1T-TiSe₂ (space group P-3m1) | PBE+D3(BJ) | ρ 5.558 g/cm^3 | average nearest-neighbor distance 2.541 angstrom | unit-cell edge length a 3.482 angstrom | c 5.857 angstrom | average of the 3 shortest interatomic distances from the Se site 2.541 angstrom [measured: density 5.26 g/cm³ (hexagonal), a = 3.536, c = 6.021 Å (1T, powder X-ray diffraction)]
zinc-blende CdS | PBE | ρ 4.585 g/cm^3 | average nearest-neighbor distance 2.571 angstrom | unit-cell edge length a 5.937 angstrom | average of the 4 shortest interatomic distances from the Cd site 2.571 angstrom [measured: density 4.82 g/cm³ (cubic), a = 5.825 Å (zincblende, 298 K)]
Ag₄CuPdIn₂ (space group Pmm2) | PBE | ρ 9.722 g/cm^3 | average nearest-neighbor distance 2.844 angstrom | unit-cell edge length a 4.745 angstrom | b 5.727 angstrom | c 5.223 angstrom | average of the 12 shortest interatomic distances from the Pd site 2.931 angstrom
NaEuCd₂ (space group P4/mmm) | PBE | ρ 5.802 g/cm^3 | average nearest-neighbor distance 3.306 angstrom | unit-cell edge length a 3.861 angstrom | c 7.677 angstrom | average of the 14 shortest interatomic distances from the Cd site 3.559 angstrom
GaSb3N4 (space group P-43m) | PBE | ρ 5.955 g/cm^3 | average nearest-neighbor distance 2.137 angstrom | unit-cell edge length a 5.154 angstrom | average of the 4 shortest interatomic distances from the Sb site 2.304 angstrom
Na₂KIrF₆ (space group Fm-3m) | PBEsol | ρ 3.807 g/cm^3 | average nearest-neighbor distance 2.264 angstrom | unit-cell edge length a 8.805 angstrom | average of the 6 shortest interatomic distances from the Ir site 1.999 angstrom
FeCoGa₂ (space group P2₁) | PBEsol | ρ 8.600 g/cm^3 | average nearest-neighbor distance 2.377 angstrom | unit-cell edge length a 4.627 angstrom | b 4.574 angstrom | c 4.639 angstrom | interaxial angle β in the conventional cell 90.27 °
Pd₂RuCoGe₂ (space group P-6m2) | PBEsol | ρ 10.59 g/cm^3 | average nearest-neighbor distance 2.485 angstrom | unit-cell edge length a 4.170 angstrom | c 5.395 angstrom | average of the 11 shortest interatomic distances from the Co site 2.645 angstrom
TaWCN (space group P4/mmm) | PBEsol | ρ 15.54 g/cm^3 | average nearest-neighbor distance 2.163 angstrom | unit-cell edge length a 3.106 angstrom | c 4.327 angstrom | average of the 6 shortest interatomic distances from the W site 2.185 angstrom
Zn₂STe (space group P3m1) | PBEsol | ρ 5.138 g/cm^3 | average nearest-neighbor distance 2.402 angstrom | unit-cell edge length a 4.038 angstrom | c 6.646 angstrom | average of the 4 shortest interatomic distances from the Zn site 2.485 angstrom
HfVN₂ (space group P-6m2) | PBEsol | ρ 10.72 g/cm^3 | average nearest-neighbor distance 2.128 angstrom | unit-cell edge length a 2.943 angstrom | c 5.316 angstrom | average of the 6 shortest interatomic distances from the V site 2.098 angstrom
Pb3HfTi2O9 (space group Pmm2) | PBE | ρ 8.284 g/cm^3 | average nearest-neighbor distance 2.032 angstrom | unit-cell edge length a 3.987 angstrom | b 11.85 angstrom | c 4.413 angstrom